formula	symmetry	case	theory	WF [eV]
(110)-oriented Ru<sub>3</sub>Sc<sub>4</sub>Si surface	P4/mmm	9.1 Å thick layer	optB88-vdW	4.4
YPd5Al2	I4/mmm	(100) surface, 4.1 Å film	r²SCAN	4.1
(110)-oriented AuSb surface	Fm-3m	8.0 Å thick layer	BEEF-vdW	4.9
In2CoNiSb2	R3m	(11-20) surface, 4.3 Å film	HSE06	4.3